Computed values

Q: What does HSE06 with spin-orbit coupling give for trigonal Ca3Mg2Cu2P4 (space group P-3m1, No. 164)?
A: The difference between the direct and fundamental band gaps (HSE06+SOC) is 1.02 eV and the Eg(HSE06) − Eg(HSE06+SOC) is 0.01 eV.

Q: What does HSE06 with spin-orbit coupling give for CuAu-I ordered InGaAs2?
A: The difference between the direct and fundamental band gaps (HSE06+SOC) is 0.00 eV and the Eg(HSE06) − Eg(HSE06+SOC) is 0.12 eV.

Q: What does HSE06 with spin-orbit coupling give for CdIn2S4 (space group Fd-3m)?
A: The difference between the direct and fundamental band gaps (HSE06+SOC) is 0.12 eV and the Eg(HSE06) − Eg(HSE06+SOC) is 0.00 eV.

Task: estimate the HSE06 with spin-orbit coupling result for orthorhombic LiInS2.
Answer: difference between the direct and fundamental band gaps (HSE06+SOC) 0.00 eV and Eg(HSE06) − Eg(HSE06+SOC) 0.03 eV

Q: What does HSE06 with spin-orbit coupling give for olivine-type Ca2GeO4?
A: The difference between the direct and fundamental band gaps (HSE06+SOC) is 0.09 eV and the Eg(HSE06) − Eg(HSE06+SOC) is 0.00 eV.

Task: estimate the HSE06 with spin-orbit coupling result for rhombohedral CdIn4As4Se (space group R3m, No. 160).
Answer: difference between the direct and fundamental band gaps (HSE06+SOC) 0.00 eV and Eg(HSE06) − Eg(HSE06+SOC) 0.13 eV

Task: estimate the HSE06 with spin-orbit coupling result for tetragonal Ba3Sn2 (space group P43212, No. 96).
Answer: difference between the direct and fundamental band gaps (HSE06+SOC) 0.15 eV and Eg(HSE06) − Eg(HSE06+SOC) 0.05 eV

Q: What does HSE06 with spin-orbit coupling give for orthorhombic SrIn2S4 (space group Pnma, No. 62)?
A: The difference between the direct and fundamental band gaps (HSE06+SOC) is 0.14 eV and the Eg(HSE06) − Eg(HSE06+SOC) is 0.00 eV.

Q: What does HSE06 with spin-orbit coupling give for monoclinic TlAuTe3 (space group P21/m, No. 11)?
A: The difference between the direct and fundamental band gaps (HSE06+SOC) is 0.19 eV and the Eg(HSE06) − Eg(HSE06+SOC) is 0.04 eV.

Task: estimate the HSE06 with spin-orbit coupling result for monoclinic PbTi2O6 (space group C2/m, No. 12).
Answer: difference between the direct and fundamental band gaps (HSE06+SOC) 0.30 eV and Eg(HSE06) − Eg(HSE06+SOC) -0.02 eV

Q: What does HSE06 with spin-orbit coupling give for orthorhombic In4As3P (space group Pmm2, No. 25)?
A: The difference between the direct and fundamental band gaps (HSE06+SOC) is 0.00 eV and the Eg(HSE06) − Eg(HSE06+SOC) is 0.10 eV.

Task: estimate the HSE06 with spin-orbit coupling result for monoclinic Pb7Bi4Se13 (space group C2/m, No. 12).
Answer: difference between the direct and fundamental band gaps (HSE06+SOC) 0.00 eV and Eg(HSE06) − Eg(HSE06+SOC) 0.62 eV

Q: What does HSE06 with spin-orbit coupling give for monoclinic Rb2SiS3 (space group C2/m, No. 12)?
A: The difference between the direct and fundamental band gaps (HSE06+SOC) is 0.08 eV and the Eg(HSE06) − Eg(HSE06+SOC) is 0.00 eV.

Task: estimate the HSE06 with spin-orbit coupling result for Ba5Bi5O13 (space group C2).
Answer: difference between the direct and fundamental band gaps (HSE06+SOC) 0.00 eV and Eg(HSE06) − Eg(HSE06+SOC) 0.08 eV

Task: estimate the HSE06 with spin-orbit coupling result for Rb2Ba6Sb5HO (space group I4/mcm).
Answer: difference between the direct and fundamental band gaps (HSE06+SOC) 0.14 eV and Eg(HSE06) − Eg(HSE06+SOC) 0.05 eV

Q: What does HSE06 with spin-orbit coupling give for rhombohedral Ba2PbSb2O8 (space group R-3m, No. 166)?
A: The difference between the direct and fundamental band gaps (HSE06+SOC) is 0.26 eV and the Eg(HSE06) − Eg(HSE06+SOC) is 0.23 eV.